DFT results

Ga3AlAs2Sb2 (P3m1), (11-20) surface, 6.3 Å film by DFT-PBE => computed E$_{g}$^dir 0.498 eV